Calculated properties

At the hybrid DFT (HSE06) level, Ru2NiAl2 (I4mm) shows a calculated band gap of 0.00 eV.
At the HISS level, an ultrathin sheet of monoclinic GeSiS3 (P21/c, monoclinic) (N = 2 layers) shows a calculated band gap of 3.37 eV.
According to HISS, the (100) surface of Nb2MnSi2 (P4/mbm) (6.3 Å film) (remark: not the ground state) has a calculated band gap of 0.00 eV.
At the SG4 level, TaNb2O6 (P42/mnm) shows a calculated band gap of 0.00 eV.
According to hybrid DFT (HSE06), the (110) surface of monoclinic HgZn2S3 (P21, monoclinic) (3.8 Å slab) has a calculated band gap of 3.28 eV.
According to hybrid DFT (HSE06), the (11-20) surface of trigonal Ir2Cu3Al3 (P3m1, trigonal) (8.3 Å slab) has a calculated band gap of 0.00 eV.
At the DFT (PBEsol) level, tetragonal EuCoRuSi2 (I-4m2, tetragonal) shows a calculated band gap of 0.00 eV.
At the hybrid DFT (HSE06) level, the (110) surface of tetragonal Hf2Pt2InSb (I-42d, tetragonal) (6.7 Å slab) shows a calculated band gap of 0.00 eV.
According to DFT (LDA), tetragonal Zr5C2N3 (I4/mmm, tetragonal) has a calculated band gap of 0.00 eV.
At the r²SCANh level, tetragonal Pb4MgTe3Se2 (I4mm, tetragonal) shows a calculated band gap of 1.48 eV.
According to HSE06+D3(BJ), W4ReS9Te (Cm) (remark: doubtful) has a calculated band gap of 0.28 eV.
At the hybrid DFT (HSE06) level, the (101) surface of tetragonal CsCuF3 (P4/mbm, tetragonal) (8.4 Å slab) shows a calculated band gap of 3.67 eV.
According to HSE06+D3, orthorhombic BaAgAuF12 (Pmm2, orthorhombic) has a calculated band gap of 2.73 eV.
At the DFT (PBEsol) level, a film with its surfaces parallel to the (10-10) planes of Rh2In2Sn (approximately 8 Å thick, indexed in the ordered unit cell, with Al on the outermost In sites) shows a calculated band gap of 0.00 eV.
At the DFT (PBEsol) level, orthorhombic Nb3VRh4In2 (Amm2, orthorhombic) shows a calculated band gap of 0.00 eV.
According to DFT (LDA), the (100) surface of orthorhombic Cs2PbBrI3 (Immm, orthorhombic) (8.8 Å slab) has a calculated band gap of 1.81 eV.